Ac2S3 (R-3c), temperature: 300, mass of: Ac, mass: 114.8
functional: Boltzmann equation in r2SCAN, with Ac's mass set to 114.8
wave-like tunneling fraction of the lattice thermal conductivity at 300 K from the Boltzmann transport equation in r2SCAN with the mass of one element altered: 4.28 %
r2SCAN BTE 4ph share of heat-carrying phonon scattering at T = 300 K with mass substitution on one element: 5.9 %
phonon MFP at 50% κ_L accumulation at 300 K from the r2SCAN BTE with the atomic mass of one element modified: 53.2 nm
r2SCAN phonon thermal conductivity in the a direction at 300 K from Boltzmann transport theory with one element's mass artificially altered: 3.97 W/(m K)
b-axis lattice thermal conductivity at 300 K (BTE, r2SCAN) with the atomic mass of one element changed: 3.97 W/(m K)
r²SCAN Boltzmann transport lattice thermal conductivity κ_lat along c at 300 K with an artificial mass for one element: 3.52 W/(m K)

tetragonal CaCu2SiSe4 (I-42m)
functional: DFT-r2SCAN
magnetization M: 0.0 μ_B/atom

trigonal Na2CdS2 (P3m1)
functional: DFT-HSE06
calculated smallest direct band-gap energy E_g,dir: 2.01 eV
calculated band gap in the presence of spin-orbit coupling: 2.00 eV

monoclinic BaGa4O7 (C2/c)
functional: DFT-HSE06
calculated smallest direct band-gap energy E_g,dir: 4.25 eV

trigonal Ni9In3H2 (P-3m1)
functional: DFT-r2SCAN
calculated band-gap energy: 0.0 eV

defect chalcopyrite HgAl2S4
functional: DFT-r2SCAN
bulk elastic modulus: 44 GPa

Ruddlesden–Popper Sr3Ti2O7
functional: TASK
calculated min. direct gap minus E_g (TASK mGGA): 0.26 eV

monoclinic EuB2S4 (P2_1/c)
functional: DFT-r2SCAN
volumetric mass density: 3.87 g/cm3
energy above the lowest-energy combination of other phases: -6 meV/atom
E_coh: 4.83 eV atom⁻¹

monazite-type BiAsO4
functional: DFT-HSE06
calculated band-gap energy: 4.8 eV

monoclinic ordered In0.125Al0.875N (Cm)
functional: r2SCANh
ε_s: 8

langasite-type Ca3Ga3TaSi2O14
functional: at 0 K, r2SCAN
largest linear electro-optic coefficient at constant strain: 1.04 pm/V
largest clamped electro-optic figure of merit n³r/ε with ε along the field: 0.29 pm/V
constant-strain EO figure of merit n³r in the most favorable direction: 5.95 pm/V

tetragonal Cu5Zn2Ge (I4/mmm)
functional: revTPSS
magnetization M: 0.0 μ_B/atom

trigonal Mg2ZrN2 (P-3m1)
functional: phonons alone in r2SCAN, at 300 K
electronic mean free path ℓ at T = 300 K calculated with r²SCAN: 14.8 nm

monoclinic Nb3Rh7 (C2/m)
functional: DFT-r2SCAN
cell volume per atom: 15 Å³/atom

monoclinic ReMn3As4 (Pm)
functional: DFT-r2SCAN
magnetization M: 1.2 μ_B/atom

tetragonal W2Si (I4/mcm)
functional: DFT-r2SCAN
current spin polarization P (majority minus minority): 0.00 %
minimum plasma frequency over all directions: 4.86 eV
intraband plasma frequency maximised over crystal directions: 6.62 eV
resistivity scaling figure of merit ρ_0 × λ: 9.6 10⁻¹⁶ Ω m²
resistivity times electron mean free path along the axis where the product is smallest: 6.7 10⁻¹⁶ Ω m²
product of bulk resistivity and mean free path along the least favourable axis: 12.3 10⁻¹⁶ Ω m²

orthorhombic RbAu2AsS4 (I222)
functional: r2SCAN+rVV10
calculated band-gap energy: 1.2 eV

monoclinic TaI4 (C2/m)
functional: phonons at Γ and the response to a field (r2SCAN+rVV10)
low-frequency dielectric constant used as input to AMSET: 8.7
effective polar optical phonon energy ħω_po: 16 meV

half-Heusler GdPdBi
functional: the free ion's multiplets
effective magnetic moment of the free f ion at 300 K: 7.9 Bohr magnetons

triclinic AgCu6VMo5O24 (P1)
functional: r2SCAN+U
remark: the magnetic order is undecided
site magnetic moment (max.): 0.75 Bohr magnetons
saturation magnetisation μ_0M_s: 0.05 T
energy by which FM order is favored over the best competing order: -1 meV per magnetic atom

rhombohedral YMg2Cr3S8 (R-3m), temperature: 300
functional: DFT-PBEsol
remark: without scattering by spins
lattice thermal conductivity along the most conductive direction at 300 K from the Boltzmann transport equation with PBEsol: 8.96 W/(m K)
PBEsol-BTE mean phonon thermal conductivity at 300 K neglecting phonon-isotope scattering: 8.53 W/(m K)
a-axis lattice thermal conductivity at 300 K (BTE, PBEsol): 8.20 W/(m K)
κ_L along b at 300 K (BTE, PBEsol): 8.20 W/(m K)
PBEsol phonon thermal conductivity in the c direction at 300 K from the Boltzmann transport equation: 8.96 W/(m K)

tetragonal LiCa2FeN2 (P4_2/mnm)
functional: DFT-HSE06
calculated smallest direct band-gap energy E_g,dir: 1.96 eV

monoclinic KInO (C2/m)
functional: r2SCAN+rVV10
cell volume per atom: 22 Å³/atom

orthorhombic Ba2La2Se5 (Cmce)
functional: r2SCAN+rVV10
cell volume per atom: 30 Å³/atom